First-principles data

At the rev-vdW-DF2 level, substitutional W on the Pd site (WPd) in palladium ditelluride (PdTe2) (P-3m1) (1 in every 9 substituted) (remark: doubtful: a missing or small moment may come from starting with too little spin, or none) shows an energy of substitution of 2.23 eV.
At the GGA-PBEsol level, substitutional W on the Ti site (WTi) in intermetallic Ti6PdSn (Pm-3) (1 in every 24 substituted) shows an energy of substitution of 0.40 eV.
According to mBEEF, Cd substituting for In (next to 10 In and 2 Y) in YIn7 (Fm-3m) (1 in 28) (remark: doubtful: it includes the strain energy of another functional's geometry) has an energy of substitution of 0.11 eV.
At the HSE level, substitutional Si on the Ge site (SiGe) in GST124 (GeSb2Te4) (R3m) (1 in every 4 substituted) (remark: doubtful: it includes the strain energy of another functional's geometry) shows an energy of substitution of 0.56 eV.
At the AM05 level, Au substituting for Ag in LaRhAgGa2 (Cmme) (1 in 6) (remark: doubtful: it includes the strain energy of another functional's geometry) shows an energy of substitution of -0.81 eV.
According to HSE, substitutional Ga on the Nb site (GaNb) in barium lanthanum niobium oxide Ba2LaNbO6 (C2/m) (1 in every 4 substituted) has an energy of substitution of 9.14 eV.
At the optB88-vdW level, substitutional Zr on the Hf site (ZrHf) (14-fold site) in hafnium oxide Hf4O (Pm-3m) (1 in every 32 substituted) (remark: doubtful: it includes the strain energy of another functional's geometry) shows an energy of substitution of -0.05 eV.
According to r²SCAN, substitutional Pb on the Bi site (PbBi) in lanthanum scandium bismuth oxide LaSc2BiO6 (Pmm2) (1 in every 4 substituted) has an energy of substitution of 1.55 eV.
At the MACE-MPA-0 (machine-learned potential) level, La substituting for Ba in Ba2Ag3Sn5 (C222) (1 in 6) (remark: doubtful) shows an energy of substitution of 0.45 eV.
At the PET-OMat-S (machine-learned potential) level, Zn-site B in ZnAlPS (No. 160) (1 in 16) shows an energy of substitution of 2.54 eV.
At the PET-OMAD-S (machine-learned potential) level, substitutional C on the N site (CN) (4-fold site) in TaLaN2O (Fmm2) (1 in every 12 substituted) shows an energy of substitution of 3.10 eV.
At the WC level, substitutional Na on the Ca site (NaCa) in ordered Sr0.5Ca0.5Si2 (P-3m1) (1 in every 4 substituted) (remark: doubtful: it includes the strain energy of another functional's geometry) shows an energy of substitution of 1.39 eV.
At the MACE-MPA-0 (machine-learned potential) level, substitutional Fe on the Ni site (FeNi) in intermetallic Sc3PdNi2 (P4/mmm) (1 in every 8 substituted) shows an energy of substitution of 0.74 eV.
According to DFT-LDA, Cl substituting for F (site 3 of 4) in TlInTiF6 (Cm) (1 in 24) (remark: doubtful: it includes the strain energy of another functional's geometry) has an energy of substitution of 2.33 eV.
At the rev-vdW-DF2 level, substitutional Al on the Ge site (AlGe) (site 2 of 4) in Sn3Ge4S3Se4 (Cm) (1 in every 12 substituted) (remark: doubtful: it includes the strain energy of another functional's geometry) shows an energy of substitution of -0.29 eV.
According to MS-PBEl, substitutional Ta on the Zr site (TaZr) (site 2 of 2) in intermetallic ScHfZr2 (Pnma) (1 in every 16 substituted) (remark: doubtful: it includes the strain energy of another functional's geometry) has an energy of substitution of 0.65 eV.